## Ti3O [P-31c], r2SCAN structure
r2SCAN + Boltzmann transport with a constant mean free path results
remark: this method missed its lab check; the mean Hall coefficient's sign depends on the scattering that is assumed; the bands' parts of the mean Hall coefficient nearly cancel, so unequal scattering could change even its sign; so anisotropic that a polycrystal's value can lie far from the mean
normal Hall coefficient at 295 K (low field along a, negative for n-type conduction): -2.69 ×10⁻¹⁰ m³/C
weak-field ordinary Hall constant at 295 K for a c-axis field (positive if hole-like): 8.36 ×10⁻¹⁰ m³/C
295 K ordinary Hall coeff. (low field, avg. over directions, − for electrons, + for holes): 0.993 ×10⁻¹⁰ m³/C

## interstitial O at the Σ3 (112)[1-10] symmetric tilt grain boundary in L12 Al3Sc, one solute atom per 1.64 nm²
PBEsol results
remark: not checked against measurements; the cut leaves faces that lie above the crystal's plain ones
Rice-Wang strengthening energy per solute atom (positive = strengthening, negative = embrittling), solute in its most stable site on either fracture surface: -0.47 eV